[DFT (PBEsol)] tetragonal Al₂BP₂As (space group I4̄m2, tetragonal) (remark: doubtful): average high-frequency dielectric constant = 10.38, lattice thermal conductivity at 300 K, averaged over x, y and z = 25.20 W/(m K), κ_ph(300 K) perpendicular to the c axis = 29.59 W/(m K), lattice thermal conductivity (κ_xx + κ_yy + κ_zz)/3 at 300 K with one isotope per element = 25.34 W/(m K), static refractive index n(0) averaged over directions = 3.223
[DFT (PBEsol)] cubic CaBeSi (space group F4̄3m, cubic) (remark: doubtful): average high-frequency dielectric constant = 13.91, static refractive index n(0) averaged over directions = 3.729